r²SCAN run on Mo2W32N35 (Cmmm) finished: bulk modulus = 362 GPa
r²SCAN run on ZnEu2Ca (P4/mmm) finished: formation energy = -0.2 eV atom⁻¹
r²SCAN run on Ba2BiInO6 (C2/m) finished: net magnetization = 0.0 μ_B/atom
r2SCANh run on W7Sr16PoO40 (P1) finished: formation energy = -2.8 eV atom⁻¹
r²SCAN run on Ti4Rb18O17 (P-1) finished: net magnetization = 0.0 μ_B/atom
r²SCAN run on TaPtAl (F-43m) finished: ρ = 12.21 g/cm³, decomposition energy (negative if stable) = 27 meV/atom, cohesive energy per atom = 6.50 eV atom⁻¹
r²SCAN run on WZrTeO8 (P2) finished: net magnetization = 0.0 μ_B/atom
r²SCAN run on La8PdTa6WO32 (P1), (010) surface finished: E_surf = 1.2 J m-2
r2SCAN+rVV10 run on AlHg8SbSi2Te16 (P-4) finished: bulk modulus = 32 GPa
r²SCAN run on Au4W5Ta5 (Cmmm) finished: ρ = 18.37 g/cm³, cohesive energy per atom = 6.74 eV atom⁻¹, DOS at the Fermi level = 0.495 per eV per atom
r²SCAN run on Hf4Bi4Ba3K5O24 (P-42m) finished: net magnetization = 0.0 μ_B/atom
r²SCAN run on ZnAg4Ca3As4S12 (R3) finished: modulus of rigidity (G) = 9 GPa, Young's modulus = 23 GPa
r²SCAN run on Hf2Ac2O7 (Fd-3m), (411) facet finished: E_surf = 1.8 J m-2
r2SCAN+rVV10 run on Zr2Y2O6ClF (R-3m) finished: cell volume per atom = 14 A^3/atom
r²SCAN run on Sr2IrO5 (R3) finished: ρ = 6.54 g/cm³, decomposition energy (negative if stable) = 25 meV/atom, cohesive energy per atom = 5.16 eV atom⁻¹
r²SCAN run on Ni2TmP2 (I4/mmm), H in an interstitial position (H(i)) (remark: 4f moments left out) finished: binding energy Eb of one inserted H atom = -1.27 eV, ΔV on adding one H atom = 4.0 Å3, change in the cell's net magnetic moment due to a single hydrogen interstitial = 0.00 μB
r²SCAN run on Ir4K12O17 (Pmm2) (remark: the magnetic order is undecided) finished: maximum local moment m_max = 0.66 μB, μ0M = 0.08 T, energy advantage of parallel spin alignment over the best alternative arrangement = -3 meV per magnetic atom
r²SCAN run on SnF2 (Pbcn) finished: ρ = 3.84 g/cm³, decomposition energy (negative if stable) = 20 meV/atom, cohesive energy per atom = 4.06 eV atom⁻¹ [measured: SnF2 (C2/c): density 4.85 g/cm³ (293 K), cohesive energy 3.81 eV per atom (heats of formation)]
r²SCAN run on Ru2FrP2 (I4/mmm) finished: net magnetization = 0.0 μ_B/atom
r2SCAN+U run on VNiCuO4 (P-1) finished: modulus of rigidity (G) = 29 GPa, Young's modulus = 72 GPa
r2SCAN+rVV10 run on SnCaCs2Br6 (P2_1/c) finished: bulk modulus = 23 GPa
r2SCAN+rVV10 run on FeW4N70Br (P1) finished: cell volume per atom = 15 A^3/atom
r²SCAN run on PrLi2BO4 (I-42m), (301) facet finished: E_surf = 1.0 J m-2
r²SCAN run on BiTlO3 (Pna2_1) finished: ρ = 10.00 g/cm³, decomposition energy (negative if stable) = 28 meV/atom, cohesive energy per atom = 3.58 eV atom⁻¹
r²SCAN run on BeCN2 (I-4m2) finished: cell volume per atom = 9 A^3/atom
r²SCAN run on CuK4Cl5 (P2/c) finished: bulk modulus = 15 GPa
r²SCAN run on CuRhNi2 (P4/mmm) finished: bulk modulus = 210 GPa
a learned potential, on a structure that the potential relaxed and DFT didn't run on BiAu (Cmcm) finished: MLIP-relaxed volume (no DFT relaxation) = 23.43 A^3/atom, E_f (MLIP energy and geometry, not DFT-relaxed) = 0.042 eV atom⁻¹, machine-learned force field energy above the hull of competing phases (MLFF-optimised geometry, not optimised by DFT) = 42 meV/atom
HSEsol run on In14Sr8LiSbSe16S16 (Pm) finished: cell volume per atom = 27 A^3/atom
r²SCAN run on ReMg2N3 (C2/c) finished: cell volume per atom = 10 A^3/atom
r2SCANh run on GdSr7Ba15KAs16 (P1) finished: calculated minimum direct band gap = 1.50 eV, ρ = 4.13 g/cm³, decomposition energy (negative if stable) = 79 meV/atom
HSE run on ThPa3V5Si3O28 (P1) finished: calculated Eg = 4.2 eV